silicon diffusion along the Σ=13 (431)[$\bar{1}$11] symmetric tilt boundary of body-centred cubic W by RPBE (remark: the same calculation in r2SCAN missed its lab check) -> energy of substitutional Si above the most favourable Si configuration there 0.00 eV, energy difference between the substitutional Si–vacancy pair on W sites and the most stable state of Si there 1.58 eV, Si interstitial(cy) energy relative to the Si ground-state configuration there 0.64 eV